Task: estimate the PBE result for CdBeSSe (Cm).
Answer: average nearest-neighbor distance at the 4-coordinate Be site 2.250 Å

Task: estimate the LDA result for PbFCl-type SrFCl (ε = +3% along [100], all other strain components zero).
Answer: CBM effective mass 0.56 m0

Task: estimate the MACE-MPA-0 (machine-learned potential) result for Hf2Fe4InAs (R-3m).
Answer: K$_{0}$ 133 GPa

Task: estimate the MEAM (force field) result for MnFe$_{2}$Ni$_{3}$ (P2/m) ((001) in-plane biaxial strain of +2%).
Answer: energy relative to the unstrained structure 8.075 meV atom⁻¹ and average in-plane stress (σ$_{xx}$ + σ$_{yy}$)/2 (tensile > 0) 5.361 GPa

Q: What does PBE give for mawbyite (H$_{2}$PbFe$_{2}$As$_{2}$O$_{10}$)?
A: The N(E) within ~0.4 eV of E$_{F}$ is 0.265 states/eV per atom, the spin polarisation in the vicinity of the Fermi level is -18.49 % and the maximum local spin moment is 3.859 μ_B.

Task: estimate the WC result for wurtzite beryllium telluride ((0001) in-plane biaxial strain of -1.5%).
Answer: theoretical E$_{g}$^dir 2.952 eV
When unstrained BeTe (zinc blende, F-43m) is measured, the smallest direct gap is 4.1 eV (300 K, optical reflection).

Q: What does LDA give for WZ aluminum arsenide ((0001) in-plane biaxial strain of +3%)?
A: The energy relative to the unstrained structure is 19.74 meV atom⁻¹ and the average in-plane stress (σ$_{xx}$ + σ$_{yy}$)/2 (tensile > 0) is 4.552 GPa.

Task: estimate the LDA result for Cu$_{4}$ScGa$_{3}$O$_{8}$ (P$\bar{3}$m1) (remark: doubtful).
Answer: hole effective mass (harmonic mean over directions) 1.685 m0

Q: What does MACE-MPA-0 (machine-learned potential) give for ZrTiO4 (P4/mmm)?
A: The volume per atom is 10.5 Å³/atom.

Q: What does PBEsol give for ordered Ge$_{0.5}$Si$_{2.5}$N$_{4}$ (R$\bar{3}$m) (under an applied pressure of 6 GPa)?
A: The volume strain ε$_{V}$ is -1.911 %.

Task: estimate the r2SCAN+rVV10 result for InBNAs (P3m1) (under an applied pressure of 2 GPa).
Answer: N(E) within ~0.2 eV of E$_{F}$ 0.360 states/eV per atom

Task: estimate the r²SCAN result for PtSe (P4$_{2}$/mmc).
Answer: volume per atom 21.6 Å³/atom

Task: estimate the PBE result for ordered Cd$_{0.5}$Zn$_{0.5}$O (R3m) ((10$\bar{1}$0) in-plane biaxial strain of -1.5%).
Answer: unit-cell parameter c 16.91 Å, volumetric mass density 6.091 g/cm³, mean nearest-neighbour distance 2.032 Å, shortest bond length from Zn to its first coordination sphere 1.953 Å, first-shell Zn bond distance (max.) 2.069 Å and out-of-plane strain ε$_{⊥}$ for the (10$\bar{1}$0) orientation 1.859 %

Task: estimate the MACE-MPA-0 (machine-learned potential) result for TaCuAl$_{2}$ (I$\bar{4}$m2) (remark: without LO-TO splitting).
Answer: highest Γ-point phonon frequency 342 cm-1

Q: What does PBEsol give for CdSnSi$_{2}$O$_{6}$ (C2/c)?
A: The hole effective mass (harmonic mean over directions) is 1.257 m0.

Task: estimate the PBEsol result for B2 TiRu (ε = +3% along [001], all other strain components zero).
Answer: N(E) within ~0.2 eV of E$_{F}$ 0.271 states/eV per atom, mean Fermi velocity ⟨v$_{F}$⟩ 6.345 10⁵ m/s, energy relative to the unstrained structure 15.71 meV atom⁻¹ and tension-positive uniaxial stress 11.57 GPa

Task: estimate the r²SCAN result for Ga$_{5}$N$_{2}$P$_{3}$ (Imm2) (under an applied pressure of 3 GPa).
Answer: a 3.555 Å, cell length b 18.08 Å, unit-cell parameter c 4.943 Å, volumetric mass density 4.909 g/cm³, mean nearest-neighbour distance 2.094 Å and average nearest-neighbor distance at the 4-coordinate P site 2.297 Å

Q: What does PBEsol give for KNa$_{2}$SbBr$_{6}$ (P4/m) (remark: doubtful: it includes the strain energy of another functional's geometry)?
A: The formation enthalpy is -1.20 eV atom⁻¹.

Q: What does r²SCAN give for wurtzite CdTe (P63mc) (started as wurtzite)?
A: The formation enthalpy is -0.56 eV atom⁻¹.
Measurements on CdTe (F-43m) find a formation enthalpy of -102.6 kJ/mol (298 K).

Q: What does PBE give for CuO (cupric oxide) (P4$_{2}$/mmc) (ε = +2% along [110], all other strain components zero)?
A: The mean nearest-neighbour distance is 1.969 Å, the shortest bond length from O to its first coordination sphere is 1.969 Å and the first-shell O bond distance (max.) is 1.969 Å.

Q: What does PBE give for a nanosheet of WTe$_{2}$ (tungsten ditelluride) (under an in-plane biaxial strain of +3%)?
A: The ionisation energy is 4.23 eV.

Task: estimate the PBEsol result for ordered Ge$_{2.5}$Si$_{0.5}$N$_{4}$ (I$\bar{4}$) (remark: doubtful).
Answer: formation enthalpy -0.26 eV atom⁻¹

Q: What does PBEsol give for tetragonal BaTiO3 (P4mm) (+1.5% biaxial strain in the (001) plane, other dimensions held)?
A: The theoretical electronic band gap is 1.77 eV.
Experimentally, unstrained BaTiO3 (tetragonal, P4mm) has a band gap of 3.3 eV.

Q: What does PBEsol give for HfZrTi2S8 (Pmm2)?
A: The volume per atom is 22.2 Å³/atom.